Computed values

compound, space group, functional, result
MgAu₂Al₂, Pmmn, DFT-r2SCAN, states at the Fermi level 0.27 per eV per atom
ZrVRu₂, Fm-3m, DFT-r2SCAN, volume 15.4 Å³/atom
ScMgAgAu, F-43m, DFT-r2SCAN, elastic constant (C11) 122 GPa; elastic constant (C12) 80.4 GPa; elastic constant (C44) 53.1 GPa
Cs₂SrPuCl₆, Pmmn, r2SCAN+U, formation energy -2.44 eV/atom
Ti₁₆C₅N₃, Cm, DFT-r2SCAN, "electrons per atom (filled shells, Ti 3d) 2.8; band centre from the Fermi level (filled shells, Ti 3d) -2.11 eV; electrons per atom (filled shells, C 2p) 3.4; band centre from the Fermi level (filled shells, C 2p) -3.67 eV; electrons per atom (filled shells, N 2p) 4.1; band centre from the Fermi level (filled shells, N 2p) -5.42 eV"
NbPdAu₂, P4/mmm, DFT-r2SCAN, formation energy -0.18 eV/atom
Mg2Ru2Ge, P4/mbm, DFT-r2SCAN, field gradient Vzz (Mg) 2.30 ×10²¹ V/m²; field gradient's asymmetry (Mg) 0.57; quadrupole coupling size (Mg) 11.1 MHz; highest NQR line (Mg) 3.14 MHz; field gradient Vzz (Ru) 2.88 ×10²¹ V/m²; field gradient's asymmetry (Ru) 0.96
Na₂SrCeS₄, P2/m, DFT-r2SCAN, formation energy -1.93 eV/atom
Sc₂Rh, Fd-3m, DFT-r2SCAN, calculated band gap 0.00 eV
La₈RuRh₂, C2/m, DFT-r2SCAN, colour CIELAB (L*) 79; colour CIELAB (a*) 1; colour CIELAB (b*) 4; colour CIELAB (C*) 4
SrCeTi₂O₆, I-42m, r2SCAN+U, states at the Fermi level per eV per atom of its element (Sr 4d) 0.018; states at the Fermi level per eV per atom of its element (Ce 5d) 0.054; states at the Fermi level per eV per atom of its element (Ce 4f) 0.18; states at the Fermi level per eV per atom of its element (Ti 3d) 0.85; states at the Fermi level per eV per atom of its element (O 2p) 0.032
K₃Ce₃MgS₈, R-3m, r2SCAN+rVV10, net magnetic moment 0.07 μB/atom
MgZr₂Cu, P4mm, DFT-r2SCAN, bulk modulus 77 GPa
NbV₂Pt, P4₂/mmc, DFT-r2SCAN, width of hyperbolic range 0.00 eV; mean interband ε2 from 800 to 2500 nm 64
VNi6Ga, P4/mmm, DFT-r2SCAN, interband ε2 (0.5 eV) 33; interband ε2 (0.75 eV) 85; interband ε2 (1 eV) 62; interband ε2 (1.25 eV) 64; interband ε2 (1.5 eV) 73; interband ε2 (2 eV) 35
Pu₂H₂TeSe, P-3m1, DFT-r2SCAN, states at Fermi level with spin-orbit coupling 0.44 per eV per atom